formula  system  functional  remark  result
an As dangling bond (backed by one As, one Ga and one In) near the interface of Al2O3 on As-terminated In0.5Ga0.5As(001)  1.4 Å into the In0.5Ga0.5As from interface 2, the lower As-terminated (001) face of In0.5Ga0.5As against Al2O3, total charge 0, reaction: As-H + H′2 → As-H′ + HH′  DFT-r2SCAN  one path at one site in one model; an end point may not be fully relaxed; more than one step, with one saddle converged; the path dips below its start; not checked against measurements  forward reaction barrier 0.78 eV
O vacancy near the interface of SiO₂ on the polar faces of 4H-SiC  5.6 Å into the amorphous SiO2 from interface 2, the C face, (000-1), of 4H-SiC against SiO2, total charge 0, reaction: Si-Si + H2 → Si-H + H-Si  HISS  one path at one site in one model; not checked against measurements  forward reaction barrier 2.59 eV; Ea,rev 3.23 eV; ΔE_rxn -0.64 eV
an O vacancy near the interface of SiO2 on Si(001)  5.9 Å into the amorphous SiO2 from interface 1, total charge 0, reaction: Si-Si + HCl → Si-Cl + H-Si  r²SCAN+rVV10  one path at one site in one model; may include a change elsewhere in the stack; not checked against measurements  forward reaction barrier 1.95 eV; Ea,rev 1.52 eV; ΔE_rxn 0.43 eV
a Ge dangling bond (backed by two Si and one Ge) near the interface of SiO2 on relaxed Si0.5Ge0.5(001)  0.5 Å into the Si0.5Ge0.5 from interface 2, total charge 0, reaction: Ge• + HCl → Ge-Cl + H  LC-ωPBE  one path at one site in one model; a route with other bond changes is lower; the released atom ends up bonded, not free; not checked against measurements  forward reaction barrier 1.11 eV; Ea,rev 1.69 eV
regular near-interface Si–Si bond in SiO₂/Si₀.₇₅Ge₀.₂₅(001) (Si₀.₇₅Ge₀.₂₅ pseudomorphic to Si)  1.5 Å into the Si0.75Ge0.25 from interface 1, total charge 0, reaction: Si-Si + H2O → Si-OH + H-Si  HISS  one path at one site in one model; a route with other bond changes is lower; more than one step, with one saddle converged; HSE06 and r2SCAN have different tops; not checked against measurements  forward reaction barrier 3.10 eV; Ea,rev 3.08 eV
a Si dangling bond (backed by two Si and one O) near the interface of HfSiO4 on Si(001)  0.6 Å into the Si from interface 2, the lower (001) face of Si against HfSiO4, total charge 0, reaction: Si-H → bare Si + H on a nearby anion  DFT-HSE06  one path at one site in one model; this method missed its lab check  forward reaction barrier 2.41 eV; Ea,rev 0.57 eV; ΔE_rxn 1.84 eV